DFT results

pair of neutral O and Se atoms in vacuum, lowest-energy state found, zero impact parameter, as a function of c.m. collision energy / scalar-relativistic Hartree-Fock (remark: not checked against measurements) / distance of closest approach (at 1000 eV) 0.4098 Å / distance of closest approach (at 3000 eV) 0.2639 Å
pair of neutral Li and Mo atoms in vacuum, lowest-energy state found, zero impact parameter, as a function of c.m. collision energy / scalar-relativistic MP2 (remark: not checked against measurements) / distance of closest approach (at 10 eV) 1.249 Å / distance of closest approach (at 30 eV) 0.979 Å / distance of closest approach (at 100 eV) 0.712 Å / distance of closest approach (at 300 eV) 0.501 Å / distance of closest approach (at 1000 eV) 0.3164 Å / distance of closest approach (at 3000 eV) 0.1823 Å
an isolated pair of neutral Ti and Sb atoms, lowest electronic state found, head-on collision, by centre-of-mass energy / scalar-relativistic MP2 (remark: not checked against measurements) / distance of closest approach (at 100 eV) 1.129 Å / distance of closest approach (at 300 eV) 0.855 Å / distance of closest approach (at 1000 eV) 0.609 Å
pair of neutral Ge and Os atoms in vacuum, lowest-energy state found, zero impact parameter, as a function of c.m. collision energy / scalar-relativistic PBE0 (remark: not checked against measurements; lacks spin-orbit coupling, which matters here) / distance of closest approach (at 1 eV) 1.758 Å / distance of closest approach (at 3 eV) 1.700 Å / distance of closest approach (at 10 eV) 1.569 Å / distance of closest approach (at 30 eV) 1.381 Å / distance of closest approach (at 100 eV) 1.127 Å
pair of neutral Ti and Se atoms in vacuum, lowest-energy state found, zero impact parameter, as a function of c.m. collision energy / scalar-relativistic r2SCAN (remark: not checked against measurements) / distance of closest approach (at 300 eV) 0.782 Å / distance of closest approach (at 1000 eV) 0.540 Å / distance of closest approach (at 3000 eV) 0.3772 Å
an isolated pair of neutral Zn and Xe atoms, lowest electronic state found, head-on collision, by centre-of-mass energy / scalar-relativistic r2SCAN (remark: not checked against measurements) / distance of closest approach (at 1000 eV) 0.648 Å / distance of closest approach (at 3000 eV) 0.4618 Å
pair of neutral Ru and I atoms in vacuum, lowest-energy state found, zero impact parameter, as a function of c.m. collision energy / scalar-relativistic Hartree-Fock (remark: not checked against measurements) / distance of closest approach (at 1 eV) 2.108 Å / distance of closest approach (at 3 eV) 1.992 Å / distance of closest approach (at 10 eV) 1.780 Å / distance of closest approach (at 30 eV) 1.536 Å / distance of closest approach (at 100 eV) 1.246 Å / distance of closest approach (at 300 eV) 0.979 Å
pair of neutral He and Cl atoms in vacuum, lowest-energy state found, zero impact parameter, as a function of c.m. collision energy / scalar-relativistic MP2 (remark: not checked against measurements) / distance of closest approach (at 1000 eV) 0.183 Å / distance of closest approach (at 3000 eV) 0.0928 Å
pair of neutral Ne and Au atoms in vacuum, lowest-energy state found, zero impact parameter, as a function of c.m. collision energy / scalar-relativistic MP2 (remark: not checked against measurements) / distance of closest approach (at 1 eV) 2.093 Å / distance of closest approach (at 3 eV) 1.783 Å / distance of closest approach (at 10 eV) 1.491 Å / distance of closest approach (at 30 eV) 1.249 Å / distance of closest approach (at 100 eV) 0.984 Å / distance of closest approach (at 300 eV) 0.750 Å
an isolated pair of neutral Cr and In atoms, lowest electronic state found, head-on collision, by centre-of-mass energy / scalar-relativistic ωB97M-V (remark: not checked against measurements) / distance of closest approach (at 1000 eV) 0.608 Å / distance of closest approach (at 3000 eV) 0.4271 Å
pair of neutral Ga and Os atoms in vacuum, lowest-energy state found, zero impact parameter, as a function of c.m. collision energy / scalar-relativistic r2SCAN (remark: not checked against measurements) / distance of closest approach (at 300 eV) 0.885 Å / distance of closest approach (at 1000 eV) 0.663 Å / distance of closest approach (at 3000 eV) 0.4895 Å
pair of neutral O and Te atoms in vacuum, lowest-energy state found, zero impact parameter, as a function of c.m. collision energy / scalar-relativistic PBE0 (remark: not checked against measurements) / distance of closest approach (at 1 eV) 1.446 Å / distance of closest approach (at 3 eV) 1.401 Å / distance of closest approach (at 10 eV) 1.297 Å / distance of closest approach (at 30 eV) 1.145 Å / distance of closest approach (at 100 eV) 0.925 Å / distance of closest approach (at 300 eV) 0.688 Å